When C on B's site next to interstitial H in BN in F-43m (charge 0) is calculated with r2SCAN (remark: such values missed their lab check, which had only other elements), the mean B 1s BE shift vs. defect-free bulk in the initial-state approximation (3 atoms 2.5 Å from the defect centre, lower-valued of 2 groups at this distance) is -0.52 eV, the boron 1s initial-state chemical shift in binding energy, referenced to the perfect lattice and averaged over the 4 atoms in the higher-valued of 2 distinct sets lying 2.5 Å from the centre of the defect is 0.29 eV and the B 1s core-electron binding energy shift ΔCEBE referenced to defect-free bulk (initial-state model, mean of 3 atoms at a distance of 2.8 Å from the defect centre) is -0.05 eV.

When interstitial H next to interstitial H in cubic BAs in F-43m (charge 0) is calculated with r2SCAN (remark: such values missed their lab check, which had only other elements), the defect-induced change in the 1s binding energy of one boron atom 0.2 Å from the center of the defect (initial-state model, relative to the perfect crystal) is -1.10 eV, the B 1s core-electron binding energy shift ΔCEBE referenced to defect-free bulk (initial-state model, mean of 3 atoms at a distance of 3.0 Å from the defect centre) is -0.08 eV and the B 1s core-electron binding energy shift ΔCEBE referenced to defect-free bulk (initial-state model, mean of 3 atoms at a distance of 3.9 Å from the defect centre) is 0.04 eV.